First-principles data

With SevenNet-l3i5+D3(BJ) (machine-learned potential), we obtain for YSc2In3N6 (C2/m) a softest optical mode frequency at q = 0 (negative if unstable) of 109.8 cm^-1.

With r2SCAN+D3(BJ), we obtain for a neutral interstitial hydrogen atom (H_i) in ordered InP0.2As0.8 (Cm) (30-atom cell, from the pure elements) (remark: doubtful: it includes the strain energy of another functional's geometry) a ΔE_f of 1.29 eV.

Calculations on Bi5SbSeTe8 (Cm) with PET-OMat-S+D3(BJ) (machine-learned potential) yield a bulk modulus B of 39 GPa.

With MACE-MPA-0 (machine-learned potential), we obtain for TiCrAlC (P-3m1) a stiffness matrix element C44 of 118.1 GPa, a ν_VRH of 0.243, a speed of sound (longitudinal, polycrystalline) of 8.505 km s⁻¹, a speed of sound (shear waves, polycrystal) of 4.953 km s⁻¹ and a Debye temperature Θ_D from the average sound velocity of 706.0 K.